| Formula | Symmetry | System | Functional | Remark | Result |
|---|---|---|---|---|---|
| La4GeTe3 | Cmmm | S-for-Te substitution (site 2 of 2), 1 out of 12 | r2SCAN | - | ΔE_sub -1.01 eV |
| β-ZrSi | Cmcm | (100) surface, 9.3 Å film | HISS | - | vacuum work function 4.01 eV |
| Ir5Al6 intermetallic | Immm | (001) facet, 19.0 Å thick film | r2SCAN | - | mean NN distance 2.536 Å; film thickness t from the outermost nuclear positions 17.14 Å; shortest interatomic distance d_min 2.473 Å |
| LaScZnIn intermetallic | P42/mmc | - | HISS | - | Debye temperature from elastic wave velocities 243.4 K |
| Zr2InGa2 intermetallic | P4/mbm | Si-for-Ga substitution, 12.5% Si doping | HSE06 | - | DOS within ~0.4 eV of EF 0.431 states/eV per atom |
| LiScPdSn intermetallic | F-43m | - | r2SCAN | - | lattice constant a 6.494 Å; density 6.718 g/cm3; mean NN distance 2.812 Å; shortest interatomic distance d_min 2.812 Å |
| PdNiSn | - | (010) film, about 9 Å thick (on the ordered crystal's own axes), with Cu for the outermost Pd | vdW-DF-cx | - | vacuum work function 4.31 eV |
| scandium nickel aluminum silicide (Sc3NiAl3Si2) | - | (10-10)-cut slab, ca. 11 Å thick, in the ordered crystal's own setting, outermost Sc sites occupied by Y | r2SCAN-L | - | DOS within ~0.2 eV of EF 0.295 states/eV per atom |
| BaSrAu4 intermetallic | P6/mmm | (11-20) facet, 9.5 Å thick film | PBEsol | - | vacuum work function 3.37 eV |
| hafnium iron nickel silicide (HfFeNiSi2) | I-4m2 | (100) facet, 3.7 Å thick film | HISS | doubtful: it includes the strain energy of another functional's geometry | specific surface energy 2.43 J/m^2 |
| titanium tantalum carbide (Ti8Ta2C5) | P-1 | neutral vacancy on the Ta sublattice, 30-atom supercell | HSE06 | - | DOS within ~0.4 eV of EF 0.435 states/eV per atom |
| Nb2Zn3Ga intermetallic | R-3m | neutral vacancy on the Zn sublattice, 24-atom supercell | rMS-RPBEl | - | DOS within ~0.4 eV of EF 0.522 states/eV per atom |
| CaNiAsN | P4/nmm | (100) surface, 3.7 Å film | PBEsol | - | E_vac − E_CBM 3.28 eV |
| In5GaNP4As | R3 | - | r2SCAN+D3(BJ)-ATM | - | V/N 23.0 Å3/atom |
| Ni2Cu7 | P-31m | - | EAM (force field) | - | V/N 11.7 Å3/atom |
| CsHgBrI2 | P21/m | (010) facet, 10.1 Å thick film | r2SCAN | - | E_vac − E_CBM 3.74 eV |
| AuAg2In intermetallic | P4/mmm | neutral vacancy on the Au sublattice, 32-atom cell, μi = μi(pure element) | PET-OMat-S (machine-learned potential) | - | defect formation energy 0.52 eV |
| strontium gallium aluminum selenide (SrGaAlSe4) | P4/nbm | - | PBEsol | - | compression modulus 34 GPa |
| La3Zn2Al intermetallic | - | (110)-cut slab, ~13 Å thick | optPBE-vdW | - | calculated band gap 0.00 eV |
| PdAu6Cu intermetallic | P4/mmm | neutral vacancy on the Au sublattice (next to 8 Au and 4 Cu), 32-atom supercell | r2SCAN | - | average displacement of first-nearest-neighbor atoms away from the defect site -0.065 Å; maximum host-atom displacement 0.102 Å |
| hafnium zirconium carbide (Hf2Zr2C3) | P-1 | (001) facet, 5.6 Å thick film | r2SCAN+SOC | - | calculated band gap 0.00 eV |
| MgCdSSe | Pmn21 | (100) facet, 8.3 Å thick film | HSEsol | - | calculated band gap 3.12 eV |
| Ba2PI | R-3m | (11-20) facet, 11.7 Å thick film | vdW-DF-C09 | - | E_vac − E_CBM 1.37 eV |
| Ga3Al5N7As | Cm | Sn substituting for Ga (site 1 of 3), 1 in 6 | PET-OMat-S (machine-learned potential) | - | ΔE_sub 2.42 eV |
| NaCdAs | F-43m | - | HSE06 | - | calculated band gap 0.25 eV |
| titanite-type CaGe2O5 | C2/c | Si-for-Ge substitution (6-fold site), 1 out of 8 | PBEsol+D3 | doubtful: it includes the strain energy of another functional's geometry | ΔE_sub -3.26 eV |
| hafnium chromium nitride (Hf2CrN3) | Immm | neutral H interstitial defect, 30-atom supercell | HSE06 | - | DOS within ~0.4 eV of EF 0.183 states/eV per atom; spin polarization around the Fermi energy -12.15 %; total magnetic moment per cell 13.38 μ_B; maximum local spin moment 2.904 μ_B |
| thallium rhenium chloride (Tl2ReCl6) | Fm-3m | (111) facet, 16.9 Å thick film | r2SCAN | not the ground state | maximum local spin moment 2.037 μ_B |
| SrCa5Mg4 intermetallic | P4/mmm | (110) facet, 11.1 Å thick film | HSE06 | - | vacuum work function 3.03 eV |
| Fe2PtNi intermetallic | I-4m2 | (100) facet, 7.3 Å thick film | HSE06 | - | vacuum work function 4.32 eV |
| TaAlN2 | P3m1 | (11-20) surface, 6.2 Å film | AM05 | doubtful: it includes the strain energy of another functional's geometry | specific surface energy 1.43 J/m^2 |
| ZnTaNO2 | I4/mcm | - | HSE06 | - | V/N 11.3 Å3/atom |